[r2SCAN+rVV10] PbSnSSe [Pm], sheet, 2 layers (remark: doubtful): EA = 5.06 eV